trigonal Ga2Al2NP3 (P3m1, no. 156), (11-20) facet, 5.5-Å-thick slab / SCAN+rVV10 (remark: doubtful: it includes the strain energy of another functional's geometry) / surface formation energy 0.85 J/m^2
rhombohedral Cd4ZnSTe4 (R3m, no. 160), (11-20) facet, 4.4-Å-thick slab / hybrid DFT (HSE06) / surface formation energy 0.18 J/m^2
Be6NiZn (R-3m), (11-20) surface, 9.2 Å film / DFT (r2SCAN) / surface formation energy 1.79 J/m^2
monoclinic intermetallic RhAuGa3 (C2/m, no. 12), (1 1 0) facet, 13.1-Å-thick slab / hybrid DFT (HSE06) (remark: doubtful: it includes the strain energy of another functional's geometry) / surface formation energy 0.84 J/m^2
tetragonal intermetallic Ti4CoPd (P4/mmm, no. 123), (1 0 1) facet, 11.4-Å-thick slab / r²SCAN+rVV10 (remark: doubtful: it includes the strain energy of another functional's geometry) / surface formation energy 2.55 J/m^2
V3Mo (Cmcm), (010) surface, 8.4 Å film / r²SCAN+SOC / surface formation energy 2.72 J/m^2
tetragonal intermetallic Ti4RuAg (P4/mmm, no. 123), (1 1 0) facet, 8.5-Å-thick slab / HSEsol (remark: doubtful: it includes the strain energy of another functional's geometry) / surface formation energy 2.35 J/m^2
tetragonal intermetallic NbVRu2 (P4/mmm, no. 123), (1 1 0) facet, 4.1-Å-thick slab / r²SCAN+rVV10 / surface formation energy 3.05 J/m^2
hexagonal Pd2AsTe (P-6m2, no. 187), (11-20) facet, 7.9-Å-thick slab / optB86b-vdW (remark: doubtful: it includes the strain energy of another functional's geometry) / surface formation energy 0.77 J/m^2
Mg4ZrAg5 (P4/mmm), (110) surface, 9.0 Å film / DFT-LDA (remark: doubtful: it includes the strain energy of another functional's geometry) / surface formation energy 1.19 J/m^2
orthorhombic In2AlN2P (Imm2, no. 44), (0 1 0) facet, 7.5-Å-thick slab / PET-OMAD-S (machine-learned potential) / surface formation energy 0.48 J/m^2
tetragonal YMnFeGe2 (yttrium manganese iron germanide) (I-4m2, no. 119), (1 0 0) facet, 5.8-Å-thick slab / DFT (PBEsol) / surface formation energy 1.99 J/m^2
hexagonal intermetallic CrRu3 (P-6m2, no. 187), (11-20) facet, 5.3-Å-thick slab / SevenNet-l3i5 (machine-learned potential) / surface formation energy 2.61 J/m^2
monoclinic intermetallic Y3Cu4Zn2 (C2/m, no. 12), (1 1 0) facet, 15.5-Å-thick slab / DFT (r2SCAN) / surface formation energy 1.27 J/m^2
cubic Cs2RbFeF6 (cesium rubidium iron fluoride) (Fm-3m, no. 225), (1 1 0) facet, 9.7-Å-thick slab / HISS (remark: doubtful: it includes the strain energy of another functional's geometry) / surface formation energy 0.31 J/m^2
orthorhombic intermetallic MgMnZn6 (Amm2, no. 38), (0 1 0) facet, 4.1-Å-thick slab / BEEF-vdW (remark: doubtful: it includes the strain energy of another functional's geometry) / surface formation energy 1.00 J/m^2